Task: estimate the HSE06 hybrid DFT result for Ba$_3$Hf$_2$MnO$_9$ in P$\bar{3}$m1, No. 164.
Answer: calculated bandgap 3.56 eV

Q: What does r²SCAN+U+rVV10 give for Cl$_6$FrW in C2/c, No. 15?
A: The calculated bandgap is 1.32 eV.

Q: What does r²SCAN+rVV10 give for LiYCdCl6 in P-31c?
A: The calculated bandgap is 4.85 eV.

Q: What does r2SCAN meta-GGA give for GeMg$_2$Rh$_4$Zr in P4/mmm, No. 123?
A: The calculated bandgap is 0.00 eV.

Task: estimate the HSE06 hybrid DFT result for Cu$_3$I$_2$O$_4$Sr$_2$ in I4/mmm, No. 139.
Answer: calculated bandgap 2.30 eV

Task: estimate the HSE06 hybrid DFT result for Hf$_3$N$_4$ in C2/m, No. 12.
Answer: calculated bandgap 1.89 eV
Experimentally, Hf3N4 (cubic Th3P4 type, I-43d) has a band gap of 1.8 eV (nearly direct; spectroscopy combined with theory, soft X-ray spectroscopy).

Task: estimate the r2SCAN meta-GGA result for C$_2$Hf$_4$PZn in P$\bar{6}$m2, No. 187.
Answer: calculated bandgap 0.00 eV

Task: estimate the HSE06 hybrid DFT result for K2IrBr6 in C2/m.
Answer: calculated bandgap 0.54 eV

Task: estimate the r²SCAN+U result for Cs3Ba2PuO6 in C2/m.
Answer: calculated bandgap 1.83 eV

Task: estimate the HSE06 hybrid DFT result for K3CuCl5 in Ibam.
Answer: calculated bandgap 2.25 eV

Task: estimate the r2SCAN meta-GGA result for Ge$_2$Ni$_9$Si in P4/mmm, No. 123.
Answer: calculated bandgap 0.00 eV

Q: What does r²SCAN+rVV10 give for TlLaTiS4 in P21/m?
A: The calculated bandgap is 2.42 eV.